compound  symmetry  system  method  density of states N(E) averaged over approximately E_F ± 0.4 eV [states/eV per atom]
rhombohedral BaCa₃Ir  R3̄m, No. 166  cesium at the barium position, site fraction 1/7  optPBE-vdW  0.782